We ran at 1064 nm, r2SCAN carried to HSE06's gap by Miller's rule on tetragonal PbTiO3 in P4mm (wavelength: 1064) and found that its effective nonlinear optical coefficient at 1064 nm maximized over phase-matching directions is 0.00 pm/V, its phase-matched figure of merit d_eff²/n³ at 1064 nm is 0.00 pm²/V², its powder d_eff (λ = 1064 nm) is 15.44 pm/V and its maximum SHG coefficient d for parallel pump and harmonic polarizations at 1064 nm is 18.07 pm/V.

When TlVO2(TeO3) in Pna21 (wavelength: 1064) is calculated with at 1064 nm, r2SCAN carried to HSE06's gap by Miller's rule, the effective nonlinear optical coefficient at 1064 nm maximized over phase-matching directions is 0.00 pm/V, the phase-matched figure of merit d_eff²/n³ at 1064 nm is 0.00 pm²/V², the powder d_eff (λ = 1064 nm) is 3.21 pm/V and the maximum SHG coefficient d for parallel pump and harmonic polarizations at 1064 nm is 5.37 pm/V.

We ran at 1064 nm, r2SCAN carried to HSE06's gap by Miller's rule on F1 Ga1 H1 N1 in P3m1 (wavelength: 1064) and found that its effective nonlinear optical coefficient at 1064 nm maximized over phase-matching directions is 0.77 pm/V, its phase-matched figure of merit d_eff²/n³ at 1064 nm is 0.11 pm²/V², its powder d_eff (λ = 1064 nm) is 0.59 pm/V and its maximum SHG coefficient d for parallel pump and harmonic polarizations at 1064 nm is 0.83 pm/V.